First-principles data

Within DFT (PBEsol), Sb2Sn2O7 (Fd-3m) is found to have a mean electron effective mass of 0.39 m_e. tetragonal WPbBa2O6 (I4/m) was studied in RPBE, where its mean electron effective mass equals 0.67 m_e. Experiment gives BP (F-43m) an electron mass of 0.67 m_e (zincblende, 300 K). Within DFT (r2SCAN), zinc-blende BP is found to have a mean electron effective mass of 0.30 m_e. Within GLLB-SC, GeSiN2O (Cc) (+2% uniaxial strain along [010]) is found to have a mean electron effective mass of 0.44 m_e. monoclinic SiGe5N8 (Pm) (uniaxial strain ε = -0.75% along [001]) was studied in DFT (PBEsol), where its mean electron effective mass equals 0.29 m_e. rhombohedral Mg2SSe (R-3m) was studied in DFT (PBE), where its mean electron effective mass equals 0.31 m_e. Within DFT (PBE), orthorhombic ZnGeN2 (Pna21) (+3% uniaxial strain along [010]) is found to have a mean electron effective mass of 0.16 m_e. trigonal PbSi4C5 (P3m1) was studied in DFT (PBEsol), where its mean electron effective mass equals 0.53 m_e. rhombohedral AlInO3 (R3c) (+3% equibiaxial strain in (0001)) was studied in DFT (PBE), where its mean electron effective mass equals 0.24 m_e. Within DFT (PBEsol), orthorhombic Pb2SrBaO6 (Imm2) (shear strain of +4.5% between the [100] and [010] directions) is found to have a mean electron effective mass of 0.50 m_e. monoclinic TaY2AsO8 (Cm) ((100)-plane biaxial strain: -3%, cell clamped out of plane) was studied in DFT (r2SCAN), where its mean electron effective mass equals 1.54 m_e. A sheet of PbBr2 was studied in PW91, where its mean electron effective mass equals 0.36 m_e. Within DFT-LDA, monoclinic MnCdSeTe (Cm) is found to have a mean electron effective mass of 0.14 m_e. trigonal GeSi3 (P3m1) (+2.4% equibiaxial strain in (0001)) was studied in DFT (PBEsol) (remark: doubtful: the gap is so narrow that the bands may be inverted), where its mean electron effective mass equals 0.12 m_e. Within DFT (PBE), rhombohedral ZnMgO2 (R-3m) (shear strain of +1.2% between the [11-20] and [1-100] directions) is found to have a mean electron effective mass of 0.27 m_e. Within LAK, trigonal PbHgSe2 (P3m1) is found to have a mean electron effective mass of 0.17 m_e. Within DFT (PBE), pre-perovskite TiPbO3 (-2.25% equibiaxial strain in (110)) is found to have a mean electron effective mass of 1.17 m_e. Within PBE+D3(BJ), hexagonal Na2CO3 is found to have a mean electron effective mass of 0.60 m_e. monoclinic HgMgCl2Br2 (Cm) was studied in DFT-LDA, where its mean electron effective mass equals 0.34 m_e. Within DFT (PBEsol), monoclinic Ti2SrBaO6 (Pm) (pressure: 3 GPa) is found to have a mean electron effective mass of 0.60 m_e. orthorhombic Mo3WS8 (Imm2) was studied in DFT (r2SCAN) (remark: doubtful), where its mean electron effective mass equals 0.57 m_e. Within DFT (r2SCAN), monoclinic AlGaIn2N4 (Pm) (uniaxial strain ε = +1% along [010]) is found to have a mean electron effective mass of 0.14 m_e. orthorhombic TaPb2YO6 (Amm2) was studied in PW91, where its mean electron effective mass equals 0.43 m_e. Within DFT (PBE), tetragonal ScSr2SbO6 (I4/m) is found to have a mean electron effective mass of 0.60 m_e. monoclinic Sc3InO6 (Cm) (+3.6% equibiaxial strain in (010)) was studied in DFT (PBE), where its mean electron effective mass equals 0.58 m_e. Within DFT (PBE), trigonal GeSi5 (P3m1) (+1% equibiaxial strain in (0001)) is found to have a mean electron effective mass of 0.30 m_e. MgCd4O5 (R3m) was studied in DFT (r2SCAN), where its mean electron effective mass equals 0.10 m_e. When MoS2 (P63/mmc) is measured, the electron mass is 0.85 m_e (approximate, electron-doped surface layer, density of order 1e13 cm-2, ARPES). Within DFT-LDA, 3R-MoS2 (shear strain of +1.5% between the [0001] and [11-20] directions) (remark: doubtful: the result may have an error that comes from the set-up or the analysis) is found to have a mean electron effective mass of 0.58 m_e. Within DFT (PBE), orthorhombic TiHfPb2O6 (Pmm2) (+0.8% equibiaxial strain in (001)) (remark: doubtful) is found to have a mean electron effective mass of 1.19 m_e. hexagonal Sr2Br3I (P-6m2) ((10-10)-plane biaxial strain: +2.25%, cell clamped out of plane) was studied in DFT-LDA, where its mean electron effective mass equals 0.40 m_e. Within TPSS, ScBa2TaO6 (Amm2) (on the lattice of ScPb2TaO6) (remark: doubtful) is found to have a mean electron effective mass of 0.54 m_e. Within DFT (PBEsol), tetragonal TiZrBa2O6 (P4/mmm) (uniaxial strain ε = +3% along [110]) (remark: doubtful) is found to have a mean electron effective mass of 0.68 m_e.